NiTi(001) (Pnma), 10.1 Å slab
functional: DFT-r2SCAN
surface energy σ: 2.28 J m⁻²

Sc2Cu2Sn(100) (P4/mbm), 10.6 Å slab
functional: N12
surface energy σ: 1.56 J m⁻²

TiSiNbGe3(100) (C2), 6.4 Å slab
functional: mBEEF
remark: doubtful: it includes the strain energy of another functional's geometry
surface energy σ: 1.67 J m⁻²

HfZr3S6 (C2/m), (010) surface, 10.7 Å film
functional: SevenNet-l3i5 (machine-learned potential)
surface energy σ: 0.47 J m⁻²

Cs2PdS2(010) (Immm), 18.4 Å slab
functional: DFT-r2SCAN
surface energy σ: 0.50 J m⁻²

RbCl2F(010) (Cm), 4.6 Å slab
functional: PET-MAD-S 1.6 (machine-learned potential)
surface energy σ: 0.13 J m⁻²

TaPt3Ni (C2/c), (110) surface, 8.5 Å film
functional: DFT-HSE06
remark: doubtful: it includes the strain energy of another functional's geometry
surface energy σ: 2.42 J m⁻²

CoNiCu(100) (P4/nmm), 3.7 Å slab
functional: DFT-PBEsol
surface energy σ: 2.51 J m⁻²

IrAuSn4(101) (P4/mmm), 15.0 Å slab
functional: OFR2
remark: doubtful: it includes the strain energy of another functional's geometry
surface energy σ: 0.60 J m⁻²

Co2Sb3(11-20) (R-3c), 9.6 Å slab
functional: HISS
remark: doubtful: it includes the strain energy of another functional's geometry
surface energy σ: 1.25 J m⁻²

WRh3 (P63/mmc), (10-11) surface, 9.6 Å film
functional: r2SCAN+SOC
remark: doubtful: it includes the strain energy of another functional's geometry
surface energy σ: 3.06 J m⁻²

Cd2Hg2ZnS5(010) (Cm), 8.1 Å slab
functional: DFT-HSE06
surface energy σ: 0.30 J m⁻²

Pd6AuSb2(010) (C2/m), 8.3 Å slab
functional: DFT-HSE06
remark: doubtful: it includes the strain energy of another functional's geometry
surface energy σ: 1.09 J m⁻²

ZnO(100) (Pnma), 19.8 Å slab
functional: DFT (LDA)
remark: doubtful: it includes the strain energy of another functional's geometry
surface energy σ: 0.85 J m⁻²

Sc4IrCu2Al(10-10) (R-3m), 5.3 Å slab
functional: DFT-PBEsol
surface energy σ: 1.69 J m⁻²

PbSn2SSe2(110) (I4/mmm), 5.9 Å slab
functional: DFT-HSE06
remark: doubtful: it includes the strain energy of another functional's geometry
surface energy σ: 0.04 J m⁻²

Zn2Sn2GeO8(100) (C2/m), 10.4 Å slab
functional: DFT-PBEsol
surface energy σ: 0.28 J m⁻²

Nb4Mo(110) (I4/m), 20.6 Å slab
functional: DFT-PBEsol
surface energy σ: 2.67 J m⁻²

MgYNi2Si2(11-20) (P-3m1), 6.0 Å slab
functional: BLYP
remark: doubtful: it includes the strain energy of another functional's geometry
surface energy σ: 1.22 J m⁻²

CsCrSe2(11-20) (R-3m), 3.9 Å slab
functional: DFT-PBEsol
surface energy σ: 0.24 J m⁻²

HgZn4STe4(100) (Imm2), 8.5 Å slab
functional: SOGGA
remark: doubtful: it includes the strain energy of another functional's geometry
surface energy σ: 0.31 J m⁻²

V (Pm-3n), (001) surface, 8.9 Å film
functional: MEAM (force field)
surface energy σ: 2.37 J m⁻²
expt.: V (bcc, Im-3m): mean surface energy = 2.5 J/m²

Mg2Rh2Si(100) (P4/mbm), 9.1 Å slab
functional: r2SCAN+SOC
remark: doubtful: it includes the strain energy of another functional's geometry
surface energy σ: 1.93 J m⁻²

Gd2Ge2O7 (C2/m), (110) surface, 11.1 Å film
functional: DFT-PBEsol
surface energy σ: 0.86 J m⁻²

pyrite PdN2 (Pa-3), (110) surface, 5.1 Å film
functional: DFT-r2SCAN
remark: doubtful
surface energy σ: -0.44 J m⁻²

RbSnCl2I (P-1), (110) surface, 4.6 Å film
functional: MACE-MPA-0 (machine-learned potential)
surface energy σ: 0.06 J m⁻²

Fe4CoPd2Ni(110) (P4mm), 7.5 Å slab
functional: EAM (force field)
surface energy σ: 1.70 J m⁻²

TiCrAs(10-10) (P-62m), 22.7 Å slab
functional: CHGNet 0.3.0 (machine-learned potential)
surface energy σ: 1.05 J m⁻²

IrIn(100) (C2/m), 17.4 Å slab
functional: DFT-PBEsol
remark: doubtful: the cells may differ in a second way, such as a distortion that only some of them made, so their differences needn't come from the stated change
surface energy σ: 1.98 J m⁻²

BaAg2SiSe2Te2(100) (C2), 3.7 Å slab
functional: r2SCAN+rVV10+SOC
remark: doubtful: it includes the strain energy of another functional's geometry
surface energy σ: 0.36 J m⁻²

Ti3PdNi2(110) (P4/mmm), 7.9 Å slab
functional: EAM (force field)
surface energy σ: 1.57 J m⁻²

AgHg2BSe4(100) (I-4), 8.6 Å slab
functional: DFT-PBEsol
surface energy σ: 0.34 J m⁻²